formula  symmetry  system  method  total spin magnetic moment of the cell [μB]  maximum atom-resolved spin moment [μB]
BaBr2  P31m  neutral H interstitial, 27-site supercell  vdW-DF-C09  1  0.411